Simulation summary

Within LAK on r2SCAN geometries, an O atom (bonded to 1 In and 2 Ga; 3.04 Å from the defect) at interstitial H (charge +1; as a hydroxyl; nearest metals Ga at 2.4 Å, In at 2.6 Å, In at 2.7 Å, In at 3.4 Å and In at 3.6 Å) in a-InGaO (In:Ga = 3:1) (remark: such values missed their lab check; a learned potential made the glass) is found to have a C_Q(¹⁷O) of 4.35 MHz.
An O atom (bonded to 1 In and 3 Ga at 1.97 to 2.16 Å) in a-InGaO (In:Ga = 1:1) (quenched structure 5, no defects) was studied in r2SCAN with semicore states (remark: such values missed their lab check; a learned potential made the glass), where its C_Q(¹⁷O) equals 1.72 MHz.
An O atom (bonded to 2 Ga and 1 Zn; 3.91 Å from the defect) at interstitial H (charge -1; as H on metal; nearest metals Zn at 1.6 Å, In at 1.9 Å, In at 2.8 Å, Ga at 3.1 Å and In at 3.4 Å) in amorphous InGaZnO_x (In/Ga/Zn molar ratio 3/2/1) was studied in r2SCAN (remark: such values missed their lab check; a learned potential made the glass; usually not the lowest form at this charge; includes a lasting rearrangement of the glass; the sign means little, as η is near 1), where its C_Q(¹⁷O) equals 4.75 MHz and its quadrupolar asymmetry parameter ηQ equals 0.91.
An O atom (bonded to 3 Ga and 1 Zn at 1.87 to 2.12 Å) in amorphous InGaZnO_x (In/Ga/Zn molar ratio 1/4/1) (quenched structure 5, no defects) was studied in r2SCAN with semicore states (remark: such values missed their lab check; a learned potential made the glass), where its C_Q(¹⁷O) equals -3.03 MHz.
Within HSE06 on r2SCAN geometries, an O atom (bonded to 4 In; to 3 In without the defect; 3.67 Å from the defect) at an O vacancy (charge 0; the missing O was bonded to 3 In; nearest metals In at 1.9 Å, In at 2.0 Å, In at 2.3 Å, In at 2.5 Å and In at 3.4 Å) in a-In2O3 (remark: such values missed their lab check; a learned potential made the glass; it may ionize in a larger cell; includes a lasting rearrangement of the glass) is found to have a C_Q(¹⁷O) of -1.94 MHz.
An O atom (bonded to 1 Ga and 3 Zn; 2.88 Å from the defect) at an O vacancy with one H 2.2 Å away (charge -1; as H on metal; the missing O was bonded to 2 Ga and 1 Zn; the metals nearest to the vacant site are Ga at 1.6 Å, Zn at 1.7 Å, Ga at 2.7 Å, Zn at 3.1 Å and Zn at 3.2 Å) in amorphous InGaZnO_x (In/Ga/Zn molar ratio 1/1/2) was studied in r2SCAN (remark: such values missed their lab check; a learned potential made the glass; metals trap two of the electrons, and in HSE06 such forms are almost never as stable as charge +1; includes a lasting rearrangement of the glass), where its C_Q(¹⁷O) equals -2.94 MHz and its quadrupolar asymmetry parameter ηQ equals 0.54.
Within r2SCAN, an O atom (bonded to 1 In, 1 Ga and 2 Zn; 3.38 Å from the defect) at an O vacancy (charge +2; the missing O was bonded to 2 In and 1 Zn; nearest metals In at 2.3 Å, Zn at 2.6 Å, Zn at 2.8 Å, In at 2.9 Å and Zn at 3.2 Å) in amorphous InGaZnO_x (In/Ga/Zn molar ratio 2/1/2) (remark: such values missed their lab check; a learned potential made the glass) is found to have a C_Q(¹⁷O) of 2.22 MHz and a quadrupolar asymmetry parameter ηQ of 0.50.
An O atom (bonded to 1 In and 2 Ga at 1.88 to 2.17 Å) in a-InGaO (In:Ga = 1:5) (quenched structure 8, no defects) was studied in LAK on r2SCAN geometries (remark: such values missed their lab check; a learned potential made the glass; the sign means little, as η is near 1), where its C_Q(¹⁷O) equals -2.80 MHz.
Within r2SCAN with semicore states, an O atom (bonded to 1 In and 2 Ga at 1.83 to 2.13 Å) in amorphous InGaZnO4 generated with a cooling rate of 3 K/ps (quenched structure 6, no defects) (remark: such values missed their lab check; a learned potential made the glass) is found to have a C_Q(¹⁷O) of 4.81 MHz.
Within r2SCAN, an O atom (bonded to 1 Ga and 3 Zn; 3.96 Å from the defect) at an O vacancy holding one H (charge -1; as H on metal; the missing O was bonded to 2 Ga and 1 Zn; nearest metals Ga at 1.8 Å, Ga at 1.8 Å, Zn at 2.4 Å, Zn at 3.0 Å and Zn at 3.3 Å) in amorphous Ga-Zn oxide (Ga:Zn = 1:1) (remark: such values missed their lab check; a learned potential made the glass; metals trap two of the electrons) is found to have a C_Q(¹⁷O) of 2.55 MHz and a quadrupolar asymmetry parameter ηQ of 0.61.
Within r2SCAN, an O atom (bonded to 3 In and 1 Zn; to 2 In and 2 Zn without the defect; 2.54 Å from the defect) at an O vacancy (charge +2; the missing O was bonded to 4 In; nearest metals In at 2.2 Å, In at 2.4 Å, In at 2.5 Å, In at 2.8 Å and Zn at 3.3 Å) in amorphous InGaZnO_x (In/Ga/Zn molar ratio 3/1/1) (remark: such values missed their lab check; a learned potential made the glass; includes a lasting rearrangement of the glass; the sign means little, as η is near 1) is found to have a C_Q(¹⁷O) of 1.54 MHz and a quadrupolar asymmetry parameter ηQ of 0.91.
An O atom (bonded to 2 In and 1 Ga; 3.29 Å from the defect) at an O vacancy holding two H (charge +2; as one H on metal and a hydroxyl; the missing O was bonded to 2 In and 1 Ga; nearest metals Ga at 1.8 Å, In at 2.1 Å, In at 2.5 Å, Ga at 2.9 Å and Zn at 3.1 Å) in amorphous InGaZnO_x (In/Ga/Zn molar ratio 2/3/1) was studied in HSE06 on r2SCAN geometries (remark: such values missed their lab check; a learned potential made the glass), where its C_Q(¹⁷O) equals 5.49 MHz.
Within LAK on r2SCAN geometries, an O atom (bonded to 4 Zn at 1.90 to 2.01 Å) in a-InZnO (In:Zn = 1:5) (quenched structure 6, no defects) (remark: such values missed their lab check; a learned potential made the glass) is found to have a C_Q(¹⁷O) of 0.91 MHz.
An O atom (bonded to 3 In and 1 Zn; 3.20 Å from the defect) at interstitial H (charge -1; as H on metal; nearest metals In at 2.0 Å, In at 2.0 Å, Zn at 2.6 Å, Zn at 3.0 Å and Ga at 3.2 Å) in amorphous InGaZnO_x (In/Ga/Zn molar ratio 5/1/3) was studied in LAK on r2SCAN geometries (remark: such values missed their lab check; a learned potential made the glass; usually not the lowest form at this charge), where its C_Q(¹⁷O) equals -1.41 MHz.
An O atom (bonded to 1 In and 2 Ga; to 2 In and 2 Ga without the defect; 3.71 Å from the defect) at interstitial H (charge -1; as a hydroxyl; nearest metals Ga at 2.4 Å, Ga at 2.4 Å, In at 2.8 Å, Ga at 2.9 Å and Ga at 3.0 Å) in amorphous In-Ga-Zn oxide (In:Ga:Zn = 1:2:1) was studied in HSE06 on r2SCAN geometries (remark: such values missed their lab check; a learned potential made the glass; it may ionize in a larger cell; metals trap two of the electrons, and in HSE06 such forms are almost never as stable as charge +1; includes a lasting rearrangement of the glass), where its C_Q(¹⁷O) equals 5.22 MHz.
An O atom (bonded to 1 In and 3 Zn at 1.92 to 2.22 Å) in a-InZnO (In:Zn = 1:1) (quenched structure 7, no defects) was studied in r2SCAN with semicore states (remark: such values missed their lab check; a learned potential made the glass), where its C_Q(¹⁷O) equals -3.46 MHz.